When Gd2PdAl3(11-22) in P63/mmc, hexagonal is calculated with r2SCAN, the work function is 3.5 eV.